DFT results

compound & symmetry & functional & theoretical band-gap energy [eV] \\
\hline
CsPdS & C2/m & r2SCAN+rVV10 & 0.0 \\